compound & space group & method & electron effective mass [mₑ] \\
\hline
PbI2 & #62 & HSE & 0.35 \\